Computed values

triclinic Ag2SrSiS3Se [No. 1]
functional: DFT (LDA)
hole effective mass (harmonic mean over directions): 0.377 m0

trigonal TiCdTeO6 [No. 162]
functional: DFT-PBEsol
volume: 12.9 Å³ per atom